Simulation summary

crystal	case	method	remark	¹¹⁵In quadrupolar coupling constant C_Q [MHz]	asymmetry parameter of the nuclear quadrupole interaction
amorphous InGaZnO4	In atom (bonded to 5 O; 3.08 Å from the defect) at interstitial H (charge -1; as H on metal; nearest metals Zn at 1.6 Å, Ga at 1.8 Å, Ga at 2.7 Å, In at 3.1 Å and Ga at 3.3 Å)	r2SCAN meta-GGA	such values missed their lab check, which had only other elements; a learned potential made the glass; usually not the lowest form at this charge	-217	0.58